Simulation summary

[LDA] AlB2-type VB₂ (101̄1) in P6/mmm, no. 191, 7.8 Å film (remark: doubtful: it includes the strain energy of another functional's geometry): surface energy = 2.71 J/m2
[TASK] ZrSn2S5Se in Cm, sheet, 2 layers: CBM depth below vacuum = 5.30 eV
[PBEsol] HgPtCs₂Br₆ (100) in I4/mmm, no. 139, 15.6 Å film: CBM depth below vacuum = 4.73 eV
[PBEsol] YGe₂TaO₈ in I4̄m2, no. 119: elastic stiffness constant C13 = 131.0 GPa, elastic stiffness constant C33 = 452.1 GPa, elastic stiffness constant C44 = 79.10 GPa, median ħω of optical transitions = 8.165 eV, νH = 0.315
[HSE06] ZnCu₂GeTe₄ in I4̄, no. 82, In_Ge center, 1 in 5 (remark: doubtful: it includes the strain energy of another functional's geometry): energy of substitution = -0.57 eV
[r2SCAN+rVV10] tetragonal YC₂ (001) in I4/mmm, no. 139, 15.4 Å film: surface energy = 1.35 J/m2
[PET-MAD-S 1.6+D3(BJ) (machine-learned potential)] AuK₂AsS₄ in P2₁/m, no. 11, neutral V_As center, 32-atom cell, from the pure elements: E_f = 1.74 eV
[HSE06] SnNb₂ (001) in I4/mmm, no. 139, 18.1 Å film (remark: doubtful: it includes the strain energy of another functional's geometry): surface energy = 3.44 J/m2
[LDA] PdRb₂Se₂ (100) in Immm, no. 71, 7.6 Å film (remark: doubtful: it includes the strain energy of another functional's geometry): surface energy = 0.82 J/m2
[PBEsol] GaIn₂PSb₂ (112̄0) in P3m1, no. 156, 4.4 Å film: ionization potential (IP) = 5.00 eV
[r²SCAN] Fe₄Cs₇F₁₅ in P2₁/c, no. 14, Ga_Fe center (site 1 of 2), 1 in 8: energy of substitution = 0.55 eV
[HSE06] MgNb2Rh3 in P4/mmm, (110) surface, 8.3 Å film (remark: doubtful: it includes the strain energy of another functional's geometry): surface energy = 2.08 J/m2
[PBEsol] Nb2MoGe6 in C222: electronic density of states near the Fermi level (within about 0.2 eV) = 0.353 states/eV per atom, G_Hill = 119.9 GPa, isotropic Young's modulus in the Voigt–Reuss–Hill (VRH) scheme = 289.6 GPa, νH = 0.208, vL (polycrystal) = 6.174 km/s, aggregate shear-wave velocity VS = 3.750 km/s
[HSE06] Pb₆S₅ (110) in C2/m, no. 12, 11.8 Å film: electronic density of states near the Fermi level (within about 0.2 eV) = 0.203 states/eV per atom
[HSE06] AlCo₂Ge₂ in P3̄m1, no. 164: electronic density of states near the Fermi level (within about 0.2 eV) = 0.254 states/eV per atom
[r²SCAN] VHf₂N₃ in P3̄m1, no. 164 (remark: doubtful): V/N = 10.7 Å3/atom
[SCAN+rVV10] ZnCd₂Mg₃Te₆ in P4̄m2, no. 115, neutral Zn_Mg center (site 2 of 2), 48-atom cell, from the pure elements (remark: doubtful: it includes the strain energy of another functional's geometry): E_f = 1.14 eV
[r²SCAN] β-MoB2 in R-3m, Na substituting for Mo, 1 in 8: electronic density of states near the Fermi level (within about 0.4 eV) = 0.245 states/eV per atom
[MACE-MPA-0 (machine-learned potential)] Pt₅Co₄Fe in Pmmm, no. 47 (remark: without LO-TO splitting): highest phonon wavenumber at q = 0 (without LO–TO splitting) = 211 cm⁻¹
[r2SCAN+rVV10] gamma′-AlNi₃ in Pm3̄m, no. 221, Au_Al center, 1 in 8 (remark: doubtful): net spin magnetic moment per cell = 8.496 μB
[r²SCAN] PdRh₃ (100) in I4/mmm, no. 139, 7.6 Å film: surface energy = 2.36 J/m2
[r²SCAN] Ni₃Hf₄P₈ in P4̄m2, no. 115, Se_P center (site 3 of 4), 12.5% Se: lattice parameter a = 3.578 Å, cell length c = 17.74 Å, average bond length at the dopant site (2 nearest neighbors) = 2.342 Å, atomic volume change ΔΩ/Ω0 = 2.450 %
[r²SCAN] FeMnB₃ (001) in Cmcm, no. 63, 5.9 Å film: surface energy = 2.61 J/m2
[HSE06] AlScYN₃ in P3m1, no. 156, Zn_Al center (site 1 of 2), 1 in 8 (remark: doubtful: the k-mesh, or the interpolation on it, may be too coarse): calculated widest DOS gap near the Fermi level EF = 0.861 eV, net spin magnetic moment per cell = 0.500 μB, largest single-site spin moment (m_max) = 0.040 μB